We ran DFT-PBEsol on Mo5Ag (space group C2/m) and found that its Debye temperature derived from elastic moduli is 403.5 K.
We ran DFT-PBEsol on Sc3Ru2Co intermetallic (space group Cmmm, No. 65) and found that its Debye temperature derived from elastic moduli is 397.9 K.